Simulation summary

| crystal | symmetry | theory | result |
|---|---|---|---|
| C1 In1 Nb1 Ti1 | P-6m2, No. 187 | r²SCAN | formation energy -0.68 eV per atom |
| Ba1 O7 P2 Pd1 | Pnma, No. 62 | r²SCAN shifted to the HSE06 gap | calculated absorption onset energy minus bandgap 2.01 eV; threshold energy for direct absorption of 10 per micrometer 5.46 eV; direct absorption coefficient at 589 nm 0.00 per μm; ideal solar cell efficiency for a 0.5 μm thick absorber with direct absorption only 0.5 % |
| Ca2 Se4 Sn1 | Pbam, No. 55 | r²SCAN | band gap E$_g$ neglecting spin-orbit coupling (r2SCAN) 0.42 eV |
| Cs2 O6 Pd1 Po1 | P-3m1, No. 164 | r²SCAN+SOC | energy separation of the spin-split valence bands 0.00 meV; valence-band spin-splitting strength α$_v$ 0.00 eV Å; conduction-band spin splitting 0.00 meV; spin-splitting parameter α of the conduction band 0.00 eV Å |
| Al3 Ir2 La1 | C2/m, No. 12 | r²SCAN | formation energy -0.89 eV per atom |
| Ni2 Pt2 V1 | C2/c, No. 15 | r²SCAN | electric field gradient V$_{zz}$ at V -1.66 ×10²¹ V/m²; η$_Q$(V) 0.45; magnitude of C$_Q$(V) 2.09 MHz; highest nuclear quadrupole resonance frequency of vanadium 0.438 MHz; electric field gradient V$_{zz}$ at Ni -2.83 ×10²¹ V/m²; η$_Q$(Ni) 0.31 |
| F7 Os1 Pb1 | P-1, No. 2 | r²SCAN+rVV10 | calculated E$_{gap}$ 2.08 eV |
| Li1 S8 Y5 | I-4, No. 82 | r²SCAN | effective mass of electrons in the (001) plane 0.69 mₑ; electron m* (∥ c) 0.96 mₑ |